Calculated properties

Calculations on a (001) slab of Sr4CaO5 (I4/m, tetragonal) (7.6 Å film) with PBEsol yield an ionisation energy of 3.71 eV.